formula & symmetry & case & theory & remark & result \\
\hline
(001) surface of rutile (P42/mnm) GeO2 & - & at a water chemical potential of -1.5 eV relative to the isolated molecule at 0 K, lowest termination found & r2SCAN+rVV10 & not checked against measurements & θ$_{H2O}$ 5.2 H2O per nm² \\
amorphous indium gallium zinc oxide with an atomic ratio of In:Ga:Zn = 2:1:2 & - & In atom (neighbours O at 2.05, 2.17, 2.17 and 2.28 Å; H at 1.77 Å; nearest metal Zn at 2.99 Å; 1.77 Å from the defect) at an O vacancy with one H 2.2 Å away (charge -1; as H on metal; the missing O was bonded to 3 In and 1 Ga; the metals nearest to the vacant site are Ga at 1.6 Å, In at 2.2 Å, In at 2.5 Å, In at 2.5 Å and Ga at 3.4 Å) & HSE06 ΔSCF on r2SCAN geometries & not checked against measurements; a learned potential made the glass; it may ionize in a larger cell; metals trap two of the electrons, and in HSE06 such forms are almost never as stable as charge +1; without the cell's charged background, about 0.2 eV higher per unit of positive charge & In 3d binding energy relative to the average for indium in the defect-free film -0.10 eV \\
rutile SnO$_{2}$, clean (110) surface & - & ordered monolayer of the phosphonic acid C4H11O3P (R-PO(OH)2 → RPO3H* + H*, R = butyl, H* on a surface anion), surface density 3.11 molecules per nm², 2 in each cell & rev-vdW-DF2 & this kind of calculation missed its lab check; sensitive to the slab's thickness; such changes were mostly too negative; a proton has passed between the heads, so the equation gives their average form & change in work function after coating, taken as the vacuum-level step with band bending neglected -1.59 eV \\
individual Pb atom on the (110) surface of Rh & - & - & transition-state theory on r2SCAN+rVV10 with PBEsol's prefactor & this method missed its lab check on barriers; the slab's magnetism may be an artefact & Γ$_{hop}$ per path in the easiest direction at 25 °C 5.4e+06 s⁻¹; Γ$_{hop}$ per path in the easiest direction at 100 °C 6.4e+07 s⁻¹; Γ$_{hop}$ per path in the easiest direction at 250 °C 1e+09 s⁻¹; Γ$_{hop}$ per path in the easiest direction at 400 °C 4.9e+09 s⁻¹ \\
wurtzite AlN & P6$_{3}$mc & Zr substituting for Al paired with Mg substituting for Al, charge -1, spin 1/2, about Cs symmetry, nucleus: Mg with 4 N at 2.00 to 2.07 Å, part of the defect, 2.94 Å from the atom with the most spin & r2SCAN on HSE06 geometries & - & ²⁵Mg NQCC 7.66 MHz; N↑ − N↓ in the atom's Voronoi cell 0.018 electrons \\
wurtzite GaN & - & Li interstitial defect paired with Sc substituting for Ga, charge +1, atom: Sc with 4 N at 2.05 to 2.08 Å, part of the defect & r2SCAN ΔSCF & such values missed their lab check, which had only other elements & Sc 2p core-level binding energy shift relative to substitutional Sc on the Ga site in charge state 0 0.44 eV; initial-state contribution to the Sc 2p core-level shift relative to substitutional Sc on the Ga site in charge state 0 0.44 eV; final-state screening term in ΔE$_{B}$(Sc 2p) relative to Sc_Ga(q = 0) 0.00 eV \\
diamond cubic Si & - & substitutional Sn impurity paired with a substitutional Ga impurity, lowest-energy configuration for each charge state & HSE06 & - & algebraically smallest eigenvalue of P$_{ij}$, the elastic dipole tensor, in the 0 charge state (positive if the crystal expands) 3.9 eV; P$_{2}$ (q = 0), elastic dipole tensor eigenvalue with P$_{1}$ ≤ P$_{2}$ ≤ P$_{3}$ (positive for expansion) 11.7 eV; elastic dipole tensor, max. principal value (q = 0, > 0 for expansion) 11.7 eV \\
substrate-free Hf$_{0.5}$Zr$_{0.5}$O$_{2}$ film with a thickness of 8 cation layers, cut parallel to the (101) plane of the polar Pca21 crystal & - & polarization along the c axis, alternating Hf/Zr layers, coverage of 3 H$_{2}$O per 37 Å² on each surface & one-shot HSE06 on r2SCAN+rVV10 orbitals and geometries & not checked against measurements; includes the effect of the field from its faces' net charge; it may have no barrier to the lower form; only metastable & surface excess energy per unit area relative to the parent crystal and gaseous H$_{2}$O at 0 K, averaged over both sides 0.088 J/m^2; relative energy ΔE taking the bulk m-phase (P21/c) and isolated H$_{2}$O at 0 K as zero 91.4 meV per cation \\
aqueous oxidation of the Si-H bond of SiH(CH3)2-H (a cluster model of hydrogen-rich SiC or SiCO) by H2O2 & - & pathway other than the lowest located, oxidation via two or more elementary steps, 3 additional waters treated explicitly, 1 molar etchant & LC-ωPBE-D3(BJ)/SMD//B3LYP-D4 & this method missed its lab check & largest free energy barrier at 25 °C measured from the reactants or any preceding minimum 169.7 kJ mol⁻¹ \\
an N vacancy near the interface of HfO2 on GaN(0001) & - & 3.5 Å into the GaN from interface 2, the N face, (000-1), of GaN against HfO2, at a site bonded to 4 Ga, Fermi level at the VBM of GaN, against N2 molecules & HSE06 & one site in one model; not checked against measurements & formation energy, charge state +3 -0.86 eV; formation energy, charge state +2 0.00 eV; formation energy, charge state +1 0.72 eV; formation energy, charge state 0 3.99 eV; formation energy, charge state -1 7.02 eV \\
O-vacancy defect near the SiO$_{2}$/Si(001) interface, structure 2 & - & at a depth of 5.2 Å in amorphous SiO$_{2}$ from interface 1 & r2SCAN & one site in one model; shallow levels aren't counted & charge state stable for all Fermi levels in the Si band gap 0.00 e \\
InGaZnO4 (R3m) with La on 11.1% of the Ga sites (1.4×10²¹ cm⁻³) & - & crystal with Ga and Zn in separate layers, periodic array of neutral dopants, at the undoped r2SCAN lattice, no spin-orbit coupling & LAK on r2SCAN geometries & not checked against measurements & root-mean-square matrix element for electron scattering by dopants, multiplied by the cell volume, at wavevector transfer 0.73 Å⁻¹ and 1.51 eV from the band edge 54 eV Å³ \\
antipolar orthorhombic (Pbca) ZrO$_{2}$ co-doped with 3.12 cat.% Ge and 3.12 cat.% Ce & - & 0 GPa, Zr$_{30}$GeCeO$_{64}$ quasirandom supercell, single configuration & r2SCAN+rVV10 & not checked against measurements & min(a$_{pc}$, b$_{pc}$, c$_{pc}$) 5.041 Å; median of the three pseudocubic lattice parameters 5.088 Å; length of the longest pseudocubic cell edge 5.255 Å \\
silicon at the coherent heterophase boundary joining the (111) plane of iridium to the (0001) plane of ruthenium & - & area per solute 0.77 nm², surface cell ratio 1:1, relative rotation 0°, residual Ru strain 0.5% / 0.5% & RPBE & the same calculation in r2SCAN missed its lab check; an idealized interface, with no sites tried inside the Ru; the conductor would break within itself first & Rice-Wang change in work of separation per solute atom, solute on the Ir fracture surface (negative if embrittling) -0.87 eV \\
amorphous indium gallium zinc oxide with an atomic ratio of In:Ga:Zn = 1:3:6 & - & Ga atom (bonded to 5 O; 3.74 Å from the defect) at an O vacancy holding two H (charge +2; as one H on metal and a hydroxyl; the missing O was bonded to 2 Ga and 1 Zn; nearest metals Ga at 1.8 Å, Ga at 1.9 Å, Zn at 2.6 Å, Zn at 3.2 Å and Ga at 3.4 Å) & r2SCAN & not checked against measurements; a learned potential made the glass; without the cell's charged background, about 0.2 eV higher per unit of positive charge; with the core hole its sign may differ & Ga 1s binding energy shift in the initial-state approximation, relative to the Ga mean in the pristine film -0.11 eV; Ga 1s binding energy shift in the initial-state approximation, relative to the same atom without the defect -0.03 eV \\
α-quartz SiO$_{2}$(0001) with a geminal silanol density of 9.7 nm⁻² & - & In atom (bonded to 3 Cl, and to O of the surface) of intact adsorbed InCl3, surface coverage 0.70 nm⁻² & PBEsol ΔSCF on r2SCAN+rVV10 geometries & not checked against measurements & E$_{B}$(In 3d5/2) − E$_{B}$(In 3d5/2 of In bonded to 3 Cl in gas-phase InCl$_{3}$) -1.65 eV \\
Pd at the Σ11 symmetric tilt grain boundary of bcc Mo with boundary plane (332) and tilt axis [1$\bar{1}$0] & - & one impurity atom per 0.93 nm² & PBEsol & only its sign in r2SCAN was checked against measurements & solute-induced change in the work of separation per solute atom in the Rice-Wang model, lowest-energy site on either fracture surface (negative = embrittling) -0.31 eV \\
amorphous Ga-Zn oxide (Ga:Zn = 1:1) & - & Ga atom (bonded to 4 O; 3.66 Å from the defect) at an O vacancy holding one H (charge -1; as H on metal; the missing O was bonded to 2 Ga and 1 Zn; nearest metals Zn at 1.7 Å, Ga at 1.9 Å, Zn at 2.5 Å, Zn at 3.0 Å and Ga at 3.1 Å) & r2SCAN & such values missed their lab check; a learned potential made the glass; metals trap two of the electrons; includes a lasting rearrangement of the glass; the sign means little, as η is near 1 & ⁷¹Ga C_Q -19.6 MHz; η (EFG) 0.91 \\
bare RuAl(110) & - & C atom (bonded to 2 H and 2 C; one of 2 alike) of intact adsorbed (benzene)(1,3-cyclohexadiene)ruthenium, coverage 1.00 per nm² & RPBE ΔSCF on r2SCAN+rVV10 geometries & not checked against measurements; partly dissociated, with a bond stretched by over 18%; at best metastable, as a reacted form is lower & core-level C 1s binding-energy shift (relative to C bonded to 2 H and 2 C in gaseous Ru(C6H6)(chd), after adding the adsorbate-free surface's work function) -0.70 eV \\
unpassivated Pd(111) surface & - & reaction NH3 → NH2* + H* (dissociative adsorption), surface supercell of 1.05 nm² & r2SCAN+rVV10 & r2SCAN+rVV10's magnetism here may be an artefact & ZPE shift of the forward reaction barrier, from the adsorbed state -0.27 eV; ZPE correction to the apparent activation barrier, measured from the separated reactants -0.16 eV; change in the pre-reaction adsorption energy on including ZPE 0.10 eV; ZPE correction to the reaction energy, separated reactants → product -0.06 eV \\
pristine Ru(0001) after an uptake of 7.9 O atoms nm⁻² & - & recoil ejection of Ru from the surface, kick along the outward normal to Ru, 9 Ru-Ru and 2 Ru-O bonds to the surface, 1.16 Å below the highest atom, 0.76 nm² cell at 0 K, one trajectory at 11.2 eV recoil & r2SCAN molecular dynamics & - & potential energy change at 13.16 fs 1.82 eV; potential energy change at 24.64 fs 2.81 eV; potential energy change at 39.64 fs 4.64 eV; potential energy change at 53.09 fs 5.21 eV; potential energy change at 70.82 fs 5.72 eV; potential energy change at 91.82 fs 7.70 eV \\
Al-doped tetragonal (P42/nmc) Hf$_{0.25}$Zr$_{0.75}$O$_{2}$ with Al on 12.5% of cation sites and compensating vacancies on 3.12% of O sites & - & 0 GPa, Zr$_{21}$Hf$_{7}$Al$_{4}$O$_{62}$ quasirandom supercell, single configuration & r2SCAN & not checked against measurements; the tetragonal cell is distorted, and is tetragonal only on average & mean electronic dielectric constant 4.74 \\
bare bixbyite Y2O3(111) & - & O atom (in CHO2; bonded to C, and to Y of the surface) of reacted HCOOH (split into CHO2 (on Y) and H (on O)), coverage 0.52 per nm² & PBEsol ΔSCF on r2SCAN+rVV10 geometries & not checked against measurements; other products may be lower; less sure, as electrons probably drifted into a level that the hole pulls down & O 1s core-electron binding energy shift (ΔCEBE) relative to O bound to C in an isolated HCOOH molecule -1.84 eV \\
surface reaction SiH$_{3}$N(C(CH$_{3}$)(NCH(CH$_{3}$)$_{2}$))(CH(CH$_{3}$)$_{2}$)(ads) → iPr-amd(ads) + SiH$_{3}$(ads) on CoSi$_{2}$(111) with Si termination & - & iPr-amd: N,N'-diisopropylacetamidinate & r2SCAN+rVV10//rev-vdW-DF2 & the same calculation in rev-vdW-DF2 missed its lab check; a lower, chelated state may have been missed & forward barrier E$_{a}$,fwd, referenced to the adsorbed reactant 0.82 eV \\
Ni$_{2}$Si & Pnma & vacancy-mediated Nb diffusion, substitutional on the Ni site, paired with a Ni vacancy, b < a < c setting & r2SCAN & - & Bader charge on Nb at the saddle point 0.99 e; μ(Nb) at the transition state 0 μ_B; defect relaxation volume in the saddle-point configuration 9.5 Å3; shortest Nb–Si separation in the transition-state geometry 2.48 Å; shortest Nb–Ni separation in the transition-state geometry 2.54 Å \\
surface-hydroxylated m-ZrO$_{2}$($\bar{1}$11) (4.5 OH_br/nm²) & - & F atom (bonded to Zr of the surface) of reacted CF2 (split into CHFO (with OH from the slab, on Zr) and F (on Zr)), surface coverage 0.75 nm⁻² & r2SCAN ΔSCF on r2SCAN+rVV10 geometries & not checked against measurements; other products may be lower & F 1s core-electron binding energy shift (ΔCEBE) relative to F bound to C in an isolated CF$_{2}$ molecule -7.06 eV; ΔBE_initial(F 1s) vs. F bonded to C in CF$_{2}$(g) -4.46 eV; core-hole screening part of the F 1s CLS relative to F bonded to C in an isolated CF$_{2}$ molecule -2.60 eV \\
O vacancy near the interfaces of ZrO$_{2}$ over SiO$_{2}$ on Si(001) & - & depth 0.1 Å into a-ZrO$_{2}$ from the second SiO$_{2}$–ZrO$_{2}$ interface (interface 3), mixed 1 Si + 2 Zr coordination & HISS & one site in one model; shallow levels aren't counted; a lower structure may be missing & preferred charge state for a Fermi level at the Si valence-band edge 2 e; stable defect charge at the n-type limit of the Si gap (E$_{F}$ = E$_{CBM}$) 0.00 e \\
alpha-GeSe & Pnma & Cd on Ge's site & HSE06 & a charge may not be stable; unreliable, as a larger cell changes the relaxation energy greatly & relaxation energy for hole capture in charge state -1 0.25 eV; average vibrational quantum for hole capture by a center of charge -1 18 meV \\
Si2N2O & Cmc21 & B on Si's site next to N on O's site, charge -1, spin 1/2, about C1 symmetry, nucleus: O with 2 Si at 1.61 to 1.63 Å, 5.01 Å from the atom with the most spin & r2SCAN on HSE06 geometries & - & ¹⁷O nuclear quadrupole coupling e²Qq/h -5.11 MHz; N↑ − N↓ in the atom's Voronoi cell 0.003 electrons \\
gaseous BH(OMe)2 & - & name: dimethoxyborane & binary-encounter-Bethe (BEB) theory on G0W0 levels//ωB97X-D3(BJ) & not checked against measurements & Maxwellian electron-impact ionization rate coefficient at T$_{e}$ = 2 eV 1.3e-16 m³/s; Maxwellian electron-impact ionization rate coefficient at T$_{e}$ = 3 eV 1.4e-15 m³/s; Maxwellian electron-impact ionization rate coefficient at T$_{e}$ = 5 eV 1.1e-14 m³/s; Maxwellian electron-impact ionization rate coefficient at T$_{e}$ = 10 eV 6.7e-14 m³/s \\
gas-phase ligand-exchange reaction Pt(CH$_{2}$CHCH$_{2}$)$_{2}$ + Ga(CH$_{3}$)$_{3}$ → Pt(CH$_{2}$CHCH$_{2}$)(CH$_{3}$) + Ga(CH$_{2}$CHCH$_{2}$)(CH$_{3}$)$_{2}$ & - & - & PBE0-D3(BJ)//ωB97X-D3(BJ) & not checked against measurements & reaction enthalpy ΔH$_{r}$ (298 K) 125.3 kJ mol⁻¹ \\
gaseous AlMe(OH)2 & - & name: dihydroxo(methyl)aluminium & binary-encounter-Bethe (BEB) theory on Hartree-Fock orbitals with an ωB97M-V threshold & this method missed its lab check & maximum total electron-impact ionization cross section 8.91 Å² \\